tetragonal Al₂SSe₂ (space group I4₁md, #109) | PET-OMat-S (machine-learned potential) | heat of formation -0.90 eV per atom
ZrTiTa2Co2 (space group Cmmm), 1 + 1 superlattice | r²SCAN | D_calc 10.89 g/cm^3 | mean nearest-neighbour (NN) spacing 2.570 Å | lattice parameter along the a axis 5.100 Å | b lattice parameter 8.606 Å | c 8.598 Å | mean bond length at the Zr site for 15-fold coordination 3.036 Å
Mg4Ag6InHg (space group P2/m), 1 + 1 superlattice | LDA (remark: doubtful: it includes the strain energy of another functional's geometry) | heat of formation -0.21 eV per atom
monoclinic GaAlAgS₃Br (space group Pm, #6), 2 + 2 superlattice | r²SCAN | theoretical energy gap 2.00 eV
La2CoNi (space group P-6m2), 4 + 4 superlattice | WC | density of electronic states g(E) within roughly 0.4 eV on either side of the Fermi level 0.904 states/eV per atom | spin polarisation in the vicinity of the Fermi level -9.57 % | maximum atom-resolved spin moment 0.628 μB
CrB-type YGe (space group Cmcm, #63) | r²SCAN | density of electronic states g(E) within roughly 0.4 eV on either side of the Fermi level 0.467 states/eV per atom
orthorhombic intermetallic VMoNi₄ (space group Pmmn, #59), 2 + 2 superlattice | PBEsol | heat of formation -0.20 eV per atom
tetragonal copper cadmium germanium sulfide (Cu₂CdGeS₄) (space group I4̄2m, #121) | PET-OMAD-S (machine-learned potential) | isotropic shear modulus μ (Hill approximation) 26.92 GPa | VRH Young's modulus 72.33 GPa | c11 101.9 GPa | c12 69.90 GPa | c13 65.22 GPa | c33 90.49 GPa
hexagonal intermetallic BaCo₃Pb₂ (space group P6/mmm, #191) | HISS (remark: doubtful: the cell isn't fully relaxed) | cell volume per atom 23.9 Å^3/atom
bcc metallic silver | r²SCAN (remark: doubtful) | mean nearest-neighbour (NN) spacing 2.832 Å
Sb2SSe2, sheet, two layers, parallel, Se over Se | r²SCAN+D4 | interlayer binding energy of the bilayer 0.151 J/m²
triclinic SnAg₂AsSe₄ (space group P1, #1) | PBEsol | heat of formation -0.18 eV per atom